formula & system & method & remark & result \\
\hline
bilayer of GaSe-type GaInSe2 (Se-Ga-In-Se from the bottom) on SnSe2 with its upper layer shifted 5/12 of the cell's long diagonal from AbC CaaC stacking & notation read upward, anions as capital letters, coherently strained to a shared lattice, AbC-AbbA at 1/3 & r2SCAN+rVV10 & not checked against measurements & energy relative to AbC AbbA stacking 10.36 meV per unit cell; van der Waals gap (distance between facing atomic planes) 3.238 Å; Δφ (electrostatic potential in vacuum, above minus below) -213.0 mV \\
bilayer of GaSe-type Ga2SSe (Se-Ga-Ga-S from the bottom) on ZrS2 in AbC BccB stacking & stacking sequence read from the bottom up, capital letters denote anions, lattice-matched by strain & HSE06-D3(BJ) on r2SCAN+rVV10 geometries & not checked against measurements; sensitive to the layer spacing, which this method didn't relax & energy relative to AbC AbbA stacking 20.30 meV per unit cell \\
bilayer of GaSe-type GaInS2 (S-Ga-In-S from the bottom) on PtSe2 in AbC BccB stacking & stacking sequence read from the bottom up, capital letters denote anions, lattice-matched by strain & rev-vdW-DF2 & not checked against measurements; sensitive to the choice of valence shells & energy relative to AbC AbbA stacking 13.38 meV per unit cell; van der Waals gap (distance between facing atomic planes) 3.103 Å \\
a bilayer of GaSe-type GaInS2 (S-Ga-In-S from the bottom) on ZrS2 in AbC BccB stacking & sites lettered from the bottom, anions in capitals, strained to a common lattice & r2SCAN+rVV10 & not checked against measurements & energy relative to AbC AbbA stacking 11.94 meV per unit cell; van der Waals gap (distance between facing atomic planes) 3.143 Å; Δφ (electrostatic potential in vacuum, above minus below) -399.9 mV; interlayer shear phonon frequency with the layers treated as rigid 14.4 cm^-1; interlayer breathing frequency ω$_{LB}$ in the rigid-layer model 33.2 cm^-1; electron transfer between the layers (positive when the upper layer gains electrons) -0.89 ×10¹² cm⁻² \\